First-principles data

compound; symmetry; functional; remark; result
Y6C3S2; C2/m; r2SCAN; -; "stiffness coefficient c44 65.0 GPa; stiffness coefficient c55 67.0 GPa; stiffness coefficient c66 69.3 GPa; stiffness coefficient c15 -10.1 GPa; stiffness coefficient c25 11.5 GPa; stiffness coefficient c35 0.7 GPa"
NdRh3Si2; Imma; r2SCAN; -; "stiffness coefficient c11 367 GPa; stiffness coefficient c12 108 GPa; stiffness coefficient c13 122 GPa; stiffness coefficient c22 319 GPa; stiffness coefficient c23 93.6 GPa; stiffness coefficient c33 319 GPa"
BaSi; Cmcm; r2SCAN; -; "stiffness coefficient c11 71.1 GPa; stiffness coefficient c12 27.4 GPa; stiffness coefficient c13 16.7 GPa; stiffness coefficient c22 52.3 GPa; stiffness coefficient c23 14.4 GPa; stiffness coefficient c33 78.3 GPa"
NbCo5Al4; #123; r2SCAN; -; "stiffness coefficient c11 294 GPa; stiffness coefficient c12 86.5 GPa; stiffness coefficient c13 113 GPa; stiffness coefficient c33 283 GPa; stiffness coefficient c44 148 GPa; stiffness coefficient c66 131 GPa"
AgPO3; #14; r2SCAN; -; "stiffness coefficient c11 45.0 GPa; stiffness coefficient c12 9.4 GPa; stiffness coefficient c13 26.2 GPa; stiffness coefficient c22 47.9 GPa; stiffness coefficient c23 14.5 GPa; stiffness coefficient c33 35.1 GPa"
SrRh2Sb2; #12; r2SCAN; -; "stiffness coefficient c11 151 GPa; stiffness coefficient c12 68.0 GPa; stiffness coefficient c13 51.3 GPa; stiffness coefficient c22 126 GPa; stiffness coefficient c23 39.1 GPa; stiffness coefficient c33 99.5 GPa"
Sn3SbAs2; #42; r2SCAN+rVV10; -; "stiffness coefficient c44 19.2 GPa; stiffness coefficient c55 13.5 GPa; stiffness coefficient c66 40.7 GPa"
LiSH·H2O; C2/m; r2SCAN+rVV10; -; stiffness coefficient c46 5.8 GPa
Ba2Zn3Al5; Ibam; r2SCAN; -; "stiffness coefficient c44 46.8 GPa; stiffness coefficient c55 50.0 GPa; stiffness coefficient c66 48.7 GPa"
Y4CoZn3; #123; r2SCAN; -; "stiffness coefficient c11 106 GPa; stiffness coefficient c12 45.6 GPa; stiffness coefficient c13 49.8 GPa; stiffness coefficient c33 101 GPa; stiffness coefficient c44 47.6 GPa; stiffness coefficient c66 46.1 GPa"
CaMg4Ga2; Cmmm; r2SCAN; -; "stiffness coefficient c44 33.1 GPa; stiffness coefficient c55 31.3 GPa; stiffness coefficient c66 29.4 GPa"
MgAlF5; #15; r2SCAN; -; "stiffness coefficient c11 252 GPa; stiffness coefficient c12 27.1 GPa; stiffness coefficient c13 71.3 GPa; stiffness coefficient c22 158 GPa; stiffness coefficient c23 48.7 GPa; stiffness coefficient c33 179 GPa"
Cu3B2P2O9(HPO4)(OH)2; #9; r2SCAN; -; "stiffness coefficient c11 247 GPa; stiffness coefficient c12 91.5 GPa; stiffness coefficient c13 63.9 GPa; stiffness coefficient c22 150 GPa; stiffness coefficient c23 55.8 GPa; stiffness coefficient c33 159 GPa"
MnCrGeF6; #9; r2SCAN+U; -; stiffness coefficient c46 6.3 GPa
CaMnPtGe2; #119; r2SCAN; -; "stiffness coefficient c11 157 GPa; stiffness coefficient c12 48.3 GPa; stiffness coefficient c13 66.0 GPa; stiffness coefficient c33 178 GPa; stiffness coefficient c44 53.3 GPa; stiffness coefficient c66 39.6 GPa"
C14H12N2O8; #2; r2SCAN+rVV10; -; "stiffness coefficient c44 30.8 GPa; stiffness coefficient c55 12.4 GPa; stiffness coefficient c66 25.9 GPa; stiffness coefficient c14 5.4 GPa; stiffness coefficient c15 3.8 GPa; stiffness coefficient c16 8.8 GPa"
Ba2SnS5; #14; r2SCAN+rVV10; -; "stiffness coefficient c11 67.4 GPa; stiffness coefficient c12 27.2 GPa; stiffness coefficient c13 24.5 GPa; stiffness coefficient c22 42.7 GPa; stiffness coefficient c23 27.4 GPa; stiffness coefficient c33 76.7 GPa"
Sr6Pd5O15; #5; r2SCAN; -; "stiffness coefficient c44 47.1 GPa; stiffness coefficient c55 58.3 GPa; stiffness coefficient c66 20.2 GPa; stiffness coefficient c15 -25.6 GPa; stiffness coefficient c25 -7.7 GPa; stiffness coefficient c35 -1.3 GPa"
Ti8O2N3; #12; r2SCAN; elastically unstable; "stiffness coefficient c44 -10.5 GPa; stiffness coefficient c55 56.5 GPa; stiffness coefficient c66 85.6 GPa; stiffness coefficient c15 13.6 GPa; stiffness coefficient c25 -11.0 GPa; stiffness coefficient c35 -5.0 GPa"
Ca3NiP4; #71; r2SCAN; -; "stiffness coefficient c11 118 GPa; stiffness coefficient c12 29.2 GPa; stiffness coefficient c13 36.4 GPa; stiffness coefficient c22 162 GPa; stiffness coefficient c23 48.6 GPa; stiffness coefficient c33 128 GPa"
C4H2O4N2; #14; r2SCAN+rVV10; -; stiffness coefficient c46 5.5 GPa
Nb3B2; P4/mbm; r2SCAN; -; "stiffness coefficient c11 508 GPa; stiffness coefficient c12 112 GPa; stiffness coefficient c13 131 GPa; stiffness coefficient c33 447 GPa; stiffness coefficient c44 184 GPa; stiffness coefficient c66 152 GPa"
LaZn2Al; #63; r2SCAN; -; "stiffness coefficient c11 143 GPa; stiffness coefficient c12 33.9 GPa; stiffness coefficient c13 53.3 GPa; stiffness coefficient c22 158 GPa; stiffness coefficient c23 17.8 GPa; stiffness coefficient c33 120 GPa"
LaIrGa2; #11; r2SCAN; -; "stiffness coefficient c44 38.9 GPa; stiffness coefficient c55 15.2 GPa; stiffness coefficient c66 68.5 GPa; stiffness coefficient c15 -2.2 GPa; stiffness coefficient c25 9.1 GPa; stiffness coefficient c35 -0.7 GPa"
Rh4GaGe3; #146; r2SCAN; -; stiffness coefficient c15 -3.8 GPa
YCuO3; #57; r2SCAN; -; "stiffness coefficient c11 190 GPa; stiffness coefficient c12 105 GPa; stiffness coefficient c13 97.0 GPa; stiffness coefficient c22 222 GPa; stiffness coefficient c23 73.9 GPa; stiffness coefficient c33 378 GPa"
Hf2PdCu3Al2; #156; r2SCAN; -; "stiffness coefficient c11 254 GPa; stiffness coefficient c12 103 GPa; stiffness coefficient c13 90.0 GPa; stiffness coefficient c33 275 GPa; stiffness coefficient c44 72.8 GPa; stiffness coefficient c14 -5.0 GPa"
RbYbO2; #166; r2SCAN; -; "stiffness coefficient c11 200 GPa; stiffness coefficient c12 53.4 GPa; stiffness coefficient c13 37.6 GPa; stiffness coefficient c33 167 GPa; stiffness coefficient c44 35.6 GPa; stiffness coefficient c14 6.2 GPa"
FeTaTe3; #11; r2SCAN+rVV10; -; stiffness coefficient c46 -4.6 GPa
Sc3Co2Ga4; #12; r2SCAN; -; "stiffness coefficient c11 145 GPa; stiffness coefficient c12 78.5 GPa; stiffness coefficient c13 45.1 GPa; stiffness coefficient c22 193 GPa; stiffness coefficient c23 42.4 GPa; stiffness coefficient c33 181 GPa"
CuNiS4; C2/c; r2SCAN+rVV10; -; "stiffness coefficient c11 187 GPa; stiffness coefficient c12 26.8 GPa; stiffness coefficient c13 27.6 GPa; stiffness coefficient c22 15.3 GPa; stiffness coefficient c23 19.5 GPa; stiffness coefficient c33 198 GPa"
C16H12CdN6S4; #14; r2SCAN+rVV10; -; stiffness coefficient c46 -0.9 GPa